Computed values

formula	symmetry	case	functional	remark	energy of formation [eV per atom]	experiment
Zn6S3SeTe2	Cm	-	r²SCAN	doubtful: it includes the strain energy of another functional's geometry	-0.75	-
IrNi7	#225	-	GGA-PBEsol	-	0.02	-
Ca2RuAsO6	#12	-	GGA-PBEsol	-	-1.97	-
HfZr2PdNi3Sb4	Pm	-	GGA-PBEsol	-	-0.60	-
AlAsSSe3	P1	-	r²SCAN	-	-0.44	-
Mg2CoAl	#194	-	r²SCAN	-	0.01	-
L12 ZrPt3	-	-	HSE06	doubtful: it includes the strain energy of another functional's geometry	-1.23	ZrPt3 (P63/mmc): formation enthalpy = -552 kJ/mol, or -1.43 eV/atom (298 K)
Ta3Nb3W4Mo4	#38	Amm2 order with 33% unlike pairs	SOGGA	doubtful: it includes the strain energy of another functional's geometry	-0.06	-
Hg5ZnSe5Te	Pmm2	-	SevenNet-l3i5 (machine-learned potential)	-	-0.26	-
ZnHfN2	#156	-	PET-OMAD-S+D3(BJ) (machine-learned potential)	-	-1.17	-
V4Rh4As3P	#6	-	r²SCAN+rVV10	doubtful: it includes the strain energy of another functional's geometry	-0.65	-
Hf2TiNi4Ge4	#71	-	r²SCAN	-	-0.66	-
Sc2RuCu	#225	-	HSE06	-	-0.54	-
TaZrSe2	#194	-	SevenNet-l3i5 (machine-learned potential)	-	-0.55	-
Nb2TaVSn4Sb4	#107	-	r²SCAN	-	-0.04	-
PbHg3S4	#215	-	GGA-PBEsol	-	-0.18	-